Calculated properties

According to PBEsol, Pd₃LiAg₂O₆ (P2/m, monoclinic) has an elastic Debye temperature of 252.8 K.
According to PBEsol, CdGaAsS (R3m, rhombohedral) has an elastic Debye temperature of 278.9 K.
At the PBEsol level, Au2AgZn (R-3m) shows an elastic Debye temperature of 185.2 K.
At the PBEsol level, Sr₂SnTe₃ (Immm, orthorhombic) shows an elastic Debye temperature of 202.4 K.
At the PBEsol level, Ti₂PdZn (I4/mmm, tetragonal) shows an elastic Debye temperature of 314.3 K.
At the HSE06 level, MoNiCu (I4mm) shows an elastic Debye temperature of 439.8 K.
According to PBEsol, TlAsF₄ (C2, monoclinic) has an elastic Debye temperature of 123.2 K.
According to PBEsol, Rb₄ZnSb₂ (R3̄m, rhombohedral) has an elastic Debye temperature of 115.6 K.
At the PET-OMAD-S (machine-learned potential) level, GaAl2Sb3 (Imm2) shows an elastic Debye temperature of 264.7 K.
At the MACE-MPA-0 (machine-learned potential) level, Ag2ZnSiS2Se2 (Fmm2) shows an elastic Debye temperature of 215.6 K.
According to PBEsol, BaSWO₆ (P3, trigonal) has an elastic Debye temperature of 192.3 K.
According to PET-OMat-S (machine-learned potential), Mn₉Co₂Pt (P3̄m1, trigonal) has an elastic Debye temperature of 439.6 K.
According to HSE06, Na₂ScBiS₄ (P2/m, monoclinic) has an elastic Debye temperature of 327.8 K.
According to PBEsol, RbLaO₂ (P6₃/mmc, hexagonal) has an elastic Debye temperature of 303.7 K.
According to PBEsol, La₂ZnO₄ (I4/mmm, tetragonal) has an elastic Debye temperature of 399.9 K.
At the PBEsol level, MgP₄ (P2₁/c, monoclinic) shows an elastic Debye temperature of 471.4 K.
According to PBEsol, Ba2PtSe (P4/mmm) has an elastic Debye temperature of 180.3 K.
According to PBEsol, Sc₂TiS₄ (Cmmm, orthorhombic) has an elastic Debye temperature of 497.9 K.
According to PET-MAD-S 1.6 (machine-learned potential), B₃N₂P (C222, orthorhombic) has an elastic Debye temperature of 1413 K.
According to optB88-vdW, Ag2Te2Se (C2/m) has an elastic Debye temperature of 113.7 K.
At the r2SCAN level, RbVOCl₄ (C2, monoclinic) shows an elastic Debye temperature of 167.9 K.
According to PBEsol, AgAsSnS4 (Imma) has an elastic Debye temperature of 254.3 K.
At the PBEsol level, ScNbO4 (C2/c) shows an elastic Debye temperature of 495.6 K.
According to MACE-MPA-0+D3(BJ) (machine-learned potential), ordered Cd₀.₆Hg₀.₄Se₀.₆Te₀.₄ (Cm, monoclinic) has an elastic Debye temperature of 143.4 K.
At the PBEsol level, Mg4CdS5 (I-4m2) shows an elastic Debye temperature of 305.7 K.
According to HSE12, TiNbZn2 (P4/mmm) has an elastic Debye temperature of 423.5 K.
According to HSE12s, SrIrZn₂ (R3m, rhombohedral) has an elastic Debye temperature of 208.5 K.
At the PBEsol level, SrCaMgAsSb (Cmc2₁, orthorhombic) shows an elastic Debye temperature of 266.7 K.
According to PET-OMat-S+D3(BJ) (machine-learned potential), ordered In₀.₆Ga₀.₂Al₀.₂As (Cm, monoclinic) has an elastic Debye temperature of 264.1 K.
At the PBEsol level, Cs₂GaF₅ (P4/mmm, tetragonal) shows an elastic Debye temperature of 215.3 K.
According to PBEsol, NaScTe2 (P-3m1) has an elastic Debye temperature of 229.3 K.
According to BEEF-vdW, SrLiSF (P4/nmm, tetragonal) has an elastic Debye temperature of 376.8 K.